Simulation summary

NaBiO$_{2}$ (sodium bismuth oxide) in P2$_{1}$/m, (0 0 1) surface plane, slab thickness = 6.5 Å; PBE (remark: doubtful: the cells may differ in a second way, such as a distortion that only some of them made, so their differences needn't come from the stated change); average nearest-neighbor distance ⟨d$_{NN}$⟩ 2.221 Å; slab thickness d between the centres of the outermost atoms 2.631 Å; closest atom–atom distance 2.122 Å
In4S4TeSe in P1; PET-OMat-S (machine-learned potential); Voigt–Reuss–Hill shear modulus 15.32 GPa; E$_{VRH}$ 42.28 GPa; maximum phonon frequency at Γ (simulation cell) 295.2 cm-1; E$_{mix}$ (ref. In$_{2}$S$_{2}$Se and In$_{2}$S$_{2}$Te, both C2) 2.544 meV atom⁻¹; Poisson's ratio (Hill) 0.379; polycrystalline P-wave velocity 3.889 km/s
intermetallic Ni$_{2}$HgPb in P$\bar{6}$m2; PET-OMat-S (machine-learned potential); Voigt–Reuss–Hill shear modulus 34.89 GPa; E$_{VRH}$ 93.06 GPa; elastic modulus C$_{11}$ 152.6 GPa; elastic modulus C$_{12}$ 76.95 GPa; elastic modulus C$_{13}$ 58.17 GPa; elastic modulus C$_{33}$ 149.5 GPa
α-Sn in Fd-3m, (110) surface, 11.8 Å film, hydrogen-capped; LDA; distance between the slab's top and bottom atomic planes, not counting H 9.036 Å; shortest distance between non-H atoms 2.779 Å
Ga$_{3}$AlAs$_{2}$P$_{2}$ in Cm, (0 1 0) surface plane, slab thickness = 9.8 Å; PBEsol; surface energy γ 0.8 J m⁻²
1T-SnSSe, two-dimensional (2D) nanosheet, layer count 3; PBE+D3 (remark: doubtful); ionization energy 6.3 eV
Sc$_{2}$AlN$_{3}$ (scandium aluminum nitride) in I4/mmm, (1 1 0) surface plane, slab thickness = 8.8 Å; MACE-MPA-0 (machine-learned potential); surface energy γ 1.0 J m⁻²
Cu3AgBr4 in P-43m; PW91; calculated E$_{g}$ 0.4 eV
Zn$_{3}$SO$_{2}$ in Cmc2$_{1}$, (1 1 0) surface plane, slab thickness = 10.2 Å; AM05; calculated E$_{g}$ 1.9 eV
LiCrSSe in R3m, (11$\bar{2}$0) surface plane, slab thickness = 7.2 Å; PBE; electron affinity χ 4.6 eV
MgSnCS in R3m, (11$\bar{2}$0) surface plane, slab thickness = 5.7 Å; PBEsol; average nearest-neighbor distance ⟨d$_{NN}$⟩ 2.077 Å; slab thickness d between the centres of the outermost atoms 4.180 Å; closest atom–atom distance 1.357 Å
ordered Sb$_{2}$Se$_{1.5}$S$_{1.5}$ in Pmn2$_{1}$, two-dimensional (2D) nanosheet, 1 monolayer; PBE+D3(BJ); average nearest-neighbor distance ⟨d$_{NN}$⟩ 2.586 Å; thickness excluding van der Waals radii 6.564 Å; a-axis lattice constant 3.904 Å; unit-cell parameter b 9.267 Å
orthorhombic YCrO$_{3}$, (1 0 0) surface plane, slab thickness = 5.5 Å; PET-OMat-S (machine-learned potential) (remark: not the ground state); surface energy γ 1.5 J m⁻²
defect chalcopyrite ZnIn$_{2}$Te$_{4}$, Si$_{\mathrm{In}}$ (site 1 of 2), (001)-oriented, in-plane biaxial strain of -1.6%, 1 of 10 sites doped; PBE; calculated largest gap near E$_{F}$ 0.753 eV; calculated gap between the highest occupied and lowest unoccupied levels 0.000 eV [experiment: undoped ZnIn2Te4 (I-4): band gap 1.4 eV (indirect, photoconductivity)]
ordered Hg$_{0.5}$Zn$_{0.5}$S in P3m1, (11$\bar{2}$0) surface plane, slab thickness = 5.9 Å; HSE06@PBE; ionization energy 6.7 eV
TiTaSi$_{4}$ (titanium tantalum silicide) in F222, Sc$_{\mathrm{Ti}}$, on 1 of 6 sublattice sites; r2SCAN; ΔE$_{sub}$ 0.6 eV
CaSn$_{3}$Se$_{4}$ (calcium tin selenide) in Pm$\bar{3}$m; HSE03; calculated E$_{g}$ 0.0 eV
LiNH2O3 in P21/c; rev-vdW-DF2 (remark: doubtful); directionally averaged hole effective mass (harmonic mean) 6.388 mₑ
TaW$_{3}$Se$_{8}$ (tantalum tungsten selenide) in Pmm2, Bi$_{\mathrm{Se}}$ (site 2 of 4), 12.5% Bi doping; rev-vdW-DF2; average DOS within approximately ±0.4 eV of the Fermi level 0.251 states/eV per atom
Ti$_{2}$CrN$_{3}$ (titanium chromium nitride) in P$\bar{3}$m1, W$_{\mathrm{Ti}}$, 12.5% W doping; PBE; a-axis lattice constant 3.009 Å; lattice constant c 7.206 Å; average distance from the impurity site to the 6 nearest atoms 2.148 Å; relative variation of the volume per atom 0.977 %
CrTiHfN$_{3}$ (chromium titanium hafnium nitride) in I4mm, (1 1 0) surface plane, slab thickness = 6.5 Å; LDA; calculated E$_{g}$ 0.0 eV
In$_{4}$SbAsP$_{2}$ in P$\bar{4}$2m; PET-OMAD-S (machine-learned potential); E$_{f}$ -0.1 eV per atom
WC-type NbN, (11$\bar{2}$0) surface plane, slab thickness = 14.8 Å; PBE; WF 4.1 eV [experiment: NbN (phase not stated): work function 3.92 eV]
LuSi$_{2}$NbO$_{8}$ in I$\bar{4}$m2, B$_{\mathrm{Si}}$ (site 2 of 2), on 1 of 6 sublattice sites; revPBE; net spin magnetisation per cell 1 Bohr magnetons; largest on-site spin moment 0.145 Bohr magnetons